First-principles data

solid Pd(C12H28NP2Te2)2 (C12H28NP2Te2 has SMILES CC(C)P(=[Te])(N=P([Te-])(C(C)C)C(C)C)C(C)C) (P-1 molecular crystal with 1 formula unit in the primitive unit cell) was studied in r²SCAN-D4//rev-vdW-DF2 (remark: the same calculation in rev-vdW-DF2 missed its lab check on differences between like compounds), where its enthalpy of sublimation at 298 K equals 196.1 kJ mol⁻¹.
Ga(iPr-guan)3 (solid) (P-1 molecular solid, 2 f.u. in each primitive cell, hypothetical packing borrowed from the analogous indium compound) was studied in PBE0-D4//rev-vdW-DF2 (remark: the same calculation in rev-vdW-DF2 missed its lab check on differences between like compounds), where its enthalpy of sublimation at 298 K equals 117.5 kJ mol⁻¹.
Within r²SCAN-D4//rev-vdW-DF2, solid Hf(C6H10NO2)2(OtBu)2 (C6H10NO2 has SMILES CC([O-])=CC(=O)N(C)C) (molecular crystal, space group C2/c, 2 formula units per primitive cell, hypothetical packing copied from the Ti analogue) (remark: the same calculation in rev-vdW-DF2 missed its lab check on differences between like compounds) is found to have an enthalpy of sublimation at 298 K of 137.1 kJ mol⁻¹.